Calculated properties

1. β-Si3N4(0001) with 6.0 NH2/nm² and 6.0 NH/nm², band of the bend of NH bonded to two Si (the higher in wavenumber of 2 such; one mode per cell) at the reacting site before the step N-H* + SiMe3Cl → N-SiMe2Cl* + CH4, in-plane cell area of 1.5 nm²: r2SCAN+rVV10 (remark: such values missed their lab check in r2SCAN+rVV10) harmonic wavenumber 1213 cm-1, harmonic freq. (deuterated, H → D) 1017 cm-1
2. monoclinic HfO2, N_O-Ca_Hf, charge +2, at a 3-fold site of O, C1 symmetry, local vibrational mode: the highest of 2: r2SCAN (remark: its lab check passed, but had no case like this) harmonic wavenumber 1072 cm-1, harmonic frequency ω with nitrogen-15 substituted for the defect's nitrogen-14 atom 1051 cm-1, harmonic vibrational frequency with ¹⁸O substituted for ¹⁶O at an O site 1.35 Å from the defect N atom 1055 cm-1
3. a-InGaZnO4 (6.9 OH/nm²), band of the bend of OH bonded to In and Zn (the higher in wavenumber of 2 such; one mode per cell), in-plane cell area of 1.2 nm²: r2SCAN+rVV10 (remark: such values missed their lab check in r2SCAN+rVV10; one small patch, and a learned potential made the glass) harmonic wavenumber 863 cm-1, harmonic freq. (deuterated, H → D) 643 cm-1
4. SiO2(101) (α-cristobalite, 4.9 single silanols/nm²), band of the antisymmetric C-H stretch of CH3 bonded to N (the lower in wavenumber of 2 such; 3 modes per cell) at the reacting site after the step O-Hf(C5H5)(NMe2)2* → O-HfH(C5H5)(NMe2)* + MeN=CH2 (earlier: HfCp(NMe2)3 binds at O-H and loses NMe2 as HNMe2), in-plane cell area of 1.6 nm²: rev-vdW-DF2 (remark: such values missed their lab check in r2SCAN+rVV10; the product may have lower forms) intensity-weighted centroid of the harmonic frequencies 2949 cm-1
5. HfSiO4 (space group I41/amd), H_i-Si_Hf, charge +1, C1 symmetry, local vibrational mode: the 3rd highest of 3, a bend or wag of H across its bond to O, in a phonon gap: RPBE at r2SCAN's lattice (remark: its lab check passed, but had no case like this) harmonic wavenumber 767 cm-1
6. diamond cubic Si (space group Fd-3m), Bi on Si's site next to C on Si's site, charge -1, Cs but nearly C3v symmetry, local vibrational mode: the highest of 2: r2SCAN harmonic wavenumber 762 cm-1, harmonic vibrational frequency (64-site supercell, single k-point) 778 cm-1, vibrational frequency in the harmonic approximation with the defect's C labelled as ¹³C rather than ¹²C 737 cm-1
7. hydroxylated α-Al2O3(0001), with 15.3 bridging OH per nm², band of the Mo-O stretch of O bonded to Al and Mo (one mode per cell) at the reacting site before the step O-H* + O-MoF5* → (O)2MoF4* + HF (earlier: MoF6 binds at O-H and loses F as HF), 1.4 nm² cell: r2SCAN+rVV10 (remark: such values missed their lab check in r2SCAN+rVV10) harmonic wavenumber 872 cm-1, harmonic freq. (deuterated, H → D) 872 cm-1
8. Ge(100)-(2×1), with one OH and one H on each dimer, and every OH on the same side of the row, band of the torsion of OH bonded to Ge (one mode per cell) at the reacting site after the step O-H* + Hf(NMe2)4 → O-Hf(NMe2)3* + HNMe2, 1.3 nm² cell: r2SCAN+rVV10 (remark: the product may have lower forms) harmonic wavenumber 786 cm-1, harmonic freq. (deuterated, H → D) 573 cm-1
9. hydroxylated bixbyite In2O3(111) surface with 3.4 bridging OH/nm², band of the bend of OH bonded to Hf and In (the lower in wavenumber of 2 such; one mode per cell) at the reacting site after the step O-H* + HfCl4 → O-HfCl3* + HCl, in-plane cell area of 1.8 nm²: PBEsol (remark: such values missed their lab check in r2SCAN+rVV10; the product may have lower forms) harmonic wavenumber 533 cm-1
10. monoclinic Ga2O3, C_O-C_O, charge +2, at a 3-fold site of O, C1 symmetry, local vibrational mode: the only one, mainly a stretch of C-C: PBEsol at r2SCAN's lattice (remark: its lab check passed, but had no case like this) harmonic wavenumber 1873 cm-1
11. anatase TiO2, H_i-H_i, charge +2, C2h symmetry, local vibrational mode: the highest of 4, shared by the defect's H and H: PBEsol at r2SCAN's lattice harmonic wavenumber 3413 cm-1
12. 4H-SiC, H_i-Sc_Si, 4H polytype, charge -2, Cs symmetry, local vibrational mode: the highest of 3, mainly a stretch of Sc-H: r2SCAN harmonic wavenumber 1692 cm-1, harmonic vibrational frequency (96-site supercell, single k-point) 1688 cm-1, harmonic frequency with the defect's H replaced by D 1213 cm-1
13. hydrogen-terminated diamond (111) surface with one H on each surface C, band of the C-H stretch of CH bonded to three C (4 modes per cell) at the reacting site after the step C-H* + MoO2Cl2 → C-MoO2Cl* + HCl, in-plane cell area of 0.9 nm²: rev-vdW-DF2 (remark: the product may have lower forms) intensity-weighted centroid of the harmonic frequencies 2926 cm-1
14. wurtzite AlN (space group P63mc), interstitial H, charge -1, C3v symmetry, local vibrational mode: the 2nd highest of 2: r2SCAN harmonic wavenumber 1384 cm-1, harmonic frequency with the defect's H replaced by D 1012 cm-1